DFT results

A Ti atom (in C6H15O3Ti; bonded to 3 O, and to 2 O of the surface) of the adsorbed product of the step O-H* + Ti(OEt)4 → O-Ti(OEt)3* + EtOH on hydroxylated anatase TiO2 (001) facet with 4.7 singly coordinated OH groups per nm² (surface coverage 0.78 nm⁻²) was studied in HSE06 ΔSCF on r2SCAN+rVV10 geometries (remark: its lab check passed, but had no case like this; the real surface's full reconstruction is left out; the product may have lower forms; less sure for a transition metal in a compound), where its core-level Ti 2p3/2 binding-energy shift (relative to the substrate's own line) equals -0.72 eV. Within RPBE ΔSCF on r2SCAN+rVV10 geometries, a surface Ti atom (bonded to 5 N and H, and to Si of the adsorbate; 0.1 Å below the adsorbate-free surface's top heavy atom) beside the adsorbed product of the step Si2H6 → SiH3* + SiH3* on pristine TiN (100) facet (surface coverage 0.86 nm⁻²) (remark: its lab check passed, but had no case like this; the product may have lower forms) is found to have a core-level Ti 2p3/2 binding-energy shift (relative to the substrate's own line) of 0.08 eV. A surface Ti atom (bonded to 8 Si, and to Cl of the adsorbate; 0.1 Å above the adsorbate-free surface's top heavy atom; one of 3 alike) beside reacted GaCl3 (split into Ga (on Si) and 3 × Cl (on Ti)) on bare, unpassivated (001) surface of the C54 polymorph of TiSi2 (surface coverage 0.64 nm⁻²) was studied in PBEsol ΔSCF on r2SCAN+rVV10 geometries (remark: its lab check passed, but had no case like this; the thin slab distorts; the surface is metastable, as it has a lower form; other products may be lower), where its core-level Ti 2p3/2 binding-energy shift (relative to the substrate's own line) equals 0.79 eV.